First-principles data

## PrCsTe<sub>2</sub> [R-3m]
r²SCAN+rVV10 results
vertical energy gap from the conduction band edge to the next band up: 2.18 eV
minimum energy spacing between the highest and second-highest valence bands near the band edge: 0.00 eV
minimum eigenvalue of the hole effective-mass tensor: 0.41 m₀
largest principal effective mass of holes: 2.42 m₀
depth of the highest opposite-spin valence state below the valence band maximum: 0.00 eV
separation ΔE between the top valence band and the next lower band at the hole band edge: 0.00 eV

## Na2BeSiSe4 [C2]
r²SCAN results
vertical energy gap from the conduction band edge to the next band up: 0.38 eV
minimum energy spacing between the highest and second-highest valence bands near the band edge: 0.40 eV
minimum eigenvalue of the hole effective-mass tensor: 0.42 m₀
largest principal effective mass of holes: 1.12 m₀
depth of the highest opposite-spin valence state below the valence band maximum: 0.00 eV
separation ΔE between the top valence band and the next lower band at the hole band edge: 0.45 eV

## CaO [P63/mmc]
r²SCAN results
vertical energy gap from the conduction band edge to the next band up: 3.18 eV
minimum energy spacing between the highest and second-highest valence bands near the band edge: 0.87 eV
minimum eigenvalue of the hole effective-mass tensor: 0.41 m₀
largest principal effective mass of holes: 3.11 m₀
depth of the highest opposite-spin valence state below the valence band maximum: 0.00 eV
separation ΔE between the top valence band and the next lower band at the hole band edge: 1.09 eV